pyrite-type CuTe<sub>2</sub> (r2SCAN structure) was studied in r2SCAN + spin-orbit coupling + Boltzmann transport with a constant mean free path (remark: the same calculation in r2SCAN missed its lab check), where its Hall carrier density at 295 K from the absolute value of the average Hall coefficient equals 48.0 ×10²² cm⁻³ and its Hall-effect mobility at 295 K per nm of carrier mean free path equals 0.0587 cm² V⁻¹ s⁻¹.
Within PBEsol + Boltzmann transport with a constant mean free path, B20 PtAl (r2SCAN structure) (remark: the same calculation in r2SCAN missed its lab check) is found to have a Hall carrier density at 295 K from the absolute value of the average Hall coefficient of 0.398 ×10²² cm⁻³ and a Hall-effect mobility at 295 K per nm of carrier mean free path of 4.33 cm² V⁻¹ s⁻¹.